Computed values

r2SCAN run on GaCrIr2 (space group P4/mmm, No. 123) finished: formation energy = -0.4 eV/atom
r2SCAN run on Sc2Zr3Co2 (space group C2/m) finished: net magnetic moment μ = 0.0 μB per atom
r²SCAN+rVV10 shifted to the HSE06 gap run on ZrTlKS3 (space group P2_1/m, No. 11) finished: calculated E_onset − E_g = 0.27 eV, lowest photon energy with direct absorption coefficient α_dir ≥ 10 μm⁻¹ = 2.70 eV, 589 nm absorption coefficient due to k-conserving transitions = 2.2 per μm, ideal solar conversion efficiency of a 0.5 micron thick PV cell without phonon-assisted absorption = 20.1 %
r2SCAN run on Pd3Rh3V2 (space group Pmmm, No. 47) finished: local magnetic moment on V = 1.14 Bohr magnetons
r2SCAN run on ordered Hf0.5Ti0.5Nb2 (space group P-1, No. 2) finished: Re(ε) at 633 nm = -9.4, absorptive part ε_2 of the complex permittivity for 633 nm light = 18
r2SCAN run on Zn2AgTi (space group Fm-3m, No. 225) finished: Re(ε) at 633 nm = 2.6, absorptive part ε_2 of the complex permittivity for 633 nm light = 17
r2SCAN run on RuCuBi2O6 (space group P2_1/c, No. 14) finished: size of the spin moment per copper atom with spin-orbit interaction included = 0.50 Bohr magnetons, size of the spin moment per ruthenium atom with spin-orbit interaction included = 1.08 Bohr magnetons
r2SCAN run on CuAuGe (space group P4/nmm) finished: principal EFG component V_zz at the Cu site = 0.08 ×10²¹ V/m², EFG asymmetry (Cu) = 0.00, modulus of the copper nuclear quadrupole coupling e²Qq/h = 0.443 MHz, max. NQR freq. (Cu) = 0.222 MHz, principal EFG component V_zz at the Ge site = -4.45 ×10²¹ V/m², EFG asymmetry (Ge) = 0.00
r²SCAN+U run on Mn4O7F (space group Pc, No. 7) finished: average QTAIM atomic volume of Mn = 6.9 Å³, average QTAIM atomic volume of O = 11.0 Å³, average QTAIM atomic volume of F = 10.4 Å³
r2SCAN run on Ba3Cu2Al7 (space group R-3m) finished: rigidity modulus = 33.0 GPa, Young's modulus E = 82.1 GPa, Poisson ratio (ν) = 0.24, crystallographic density D_x = 4.47 g/cm^3, bulk modulus B = 53.5 GPa, universal anisotropy = 0.23
r2SCAN run on Ga12PdCe2 (space group P4/nbm, No. 125) finished: DOS at the Fermi level = 0.31 per eV per atom
r²SCAN+rVV10 run on C12H10N6 (space group P-1) finished: average QTAIM atomic volume of C = 9.7 Å³, average QTAIM atomic volume of H = 5.7 Å³, average QTAIM atomic volume of N = 14.5 Å³